First-principles data

YbGa [Pm-3m]; r²SCAN (remark: doubtful: two programs disagree under PBEsol); mean density of states in a window of roughly ±0.2 eV centred on E<sub>F</sub> 0.405 states/eV per atom; mean Fermi speed 9.095 10⁵ m/s
Zr<sub>8</sub>NO<sub>2</sub>, thin film exposing the (10-10) face, thickness ≈ 12 Å, indices referred to the ordered cell; PBEsol; mean density of states in a window of roughly ±0.2 eV centred on E<sub>F</sub> 0.953 states/eV per atom
Cs2TaBr2I4 [C2/m]; PBEsol; mean density of states in a window of roughly ±0.2 eV centred on E<sub>F</sub> 0.944 states/eV per atom
Ti<sub>2</sub>BN [Cmcm]; r²SCAN; mean density of states in a window of roughly ±0.2 eV centred on E<sub>F</sub> 0.342 states/eV per atom
Cr<sub>4</sub>Ru, thin film exposing the (100) face, thickness ≈ 10 Å, indexed as {210} in the underlying cubic cell, Mn substituted for the outermost Cr; r²SCAN (remark: doubtful); mean density of states in a window of roughly ±0.2 eV centred on E<sub>F</sub> 0.579 states/eV per atom; degree of spin polarisation around E<sub>F</sub> 12.72 %; largest local magnetic moment (spin contribution) 4.066 μ_B
NbSn(001) slab [Cmcm], 11.1 Å thick layer; MS-PBEl; mean density of states in a window of roughly ±0.2 eV centred on E<sub>F</sub> 0.535 states/eV per atom
La5YAs6 [C2/m], (010) surface, 19.3 Å film; PBEsol; mean density of states in a window of roughly ±0.2 eV centred on E<sub>F</sub> 0.233 states/eV per atom
SrPd<sub>2</sub>In [P6<sub>3</sub>/mmc]; r2SCAN+SOC; mean density of states in a window of roughly ±0.2 eV centred on E<sub>F</sub> 0.461 states/eV per atom
NbW<sub>3</sub>(110) slab [Fm-3m], 9.0 Å thick layer; HSE06; mean density of states in a window of roughly ±0.2 eV centred on E<sub>F</sub> 0.546 states/eV per atom
VMo<sub>5</sub> [Cmmm]; PBEsol; mean density of states in a window of roughly ±0.2 eV centred on E<sub>F</sub> 0.538 states/eV per atom
LaPdAuGe<sub>2</sub>(100) slab [P4/nmm], 8.8 Å thick layer; vdW-DF-cx; mean density of states in a window of roughly ±0.2 eV centred on E<sub>F</sub> 0.652 states/eV per atom
VCo<sub>4</sub>Al<sub>5</sub>(110) slab [P4/mmm], 7.9 Å thick layer; r2SCAN+rVV10; mean density of states in a window of roughly ±0.2 eV centred on E<sub>F</sub> 0.629 states/eV per atom
Ta<sub>8</sub>Ni(110) slab [I4/mmm], 13.5 Å thick layer; BEEF-vdW; mean density of states in a window of roughly ±0.2 eV centred on E<sub>F</sub> 1.123 states/eV per atom
Zr2NbTe6 [C2/m], sheet, 2 layers; LDA; mean density of states in a window of roughly ±0.2 eV centred on E<sub>F</sub> 0.536 states/eV per atom
ScHf<sub>4</sub>Rh<sub>5</sub> [P4/mmm]; r²SCAN; mean density of states in a window of roughly ±0.2 eV centred on E<sub>F</sub> 0.813 states/eV per atom
TaPt<sub>2</sub>(001) slab [Pnma], 4.3 Å thick layer; r2SCAN+D3(BJ); mean density of states in a window of roughly ±0.2 eV centred on E<sub>F</sub> 0.533 states/eV per atom
Zr<sub>5</sub>Mo(110) slab [P4/mmm], 7.0 Å thick layer; r2SCAN+SOC; mean density of states in a window of roughly ±0.2 eV centred on E<sub>F</sub> 1.469 states/eV per atom
NiSiP<sub>2</sub>(11-20) slab [P3m1], 8.6 Å thick layer; LDA; mean density of states in a window of roughly ±0.2 eV centred on E<sub>F</sub> 0.398 states/eV per atom
TaNi<sub>5</sub>(100) slab [Cmmm], 7.2 Å thick layer; vdW-DF3-opt1; mean density of states in a window of roughly ±0.2 eV centred on E<sub>F</sub> 0.868 states/eV per atom
LaY<sub>4</sub>Au<sub>5</sub>, thin film exposing the (110) face, thickness ≈ 10 Å; HSE06 (remark: doubtful); mean density of states in a window of roughly ±0.2 eV centred on E<sub>F</sub> 0.732 states/eV per atom
YCu<sub>4</sub>Zn<sub>2</sub> [I4/mmm]; N12; mean density of states in a window of roughly ±0.2 eV centred on E<sub>F</sub> 0.473 states/eV per atom
BaPdIn(010) slab [C2/m], 7.1 Å thick layer; r²SCAN; mean density of states in a window of roughly ±0.2 eV centred on E<sub>F</sub> 0.532 states/eV per atom
MoAlN2 [P3m1]; HSE06; mean density of states in a window of roughly ±0.2 eV centred on E<sub>F</sub> 0.605 states/eV per atom; mean Fermi speed 2.859 10⁵ m/s
VW<sub>2</sub>GeSi<sub>5</sub>(110) slab [I4mm], 9.0 Å thick layer; r2SCAN+SOC; mean density of states in a window of roughly ±0.2 eV centred on E<sub>F</sub> 0.568 states/eV per atom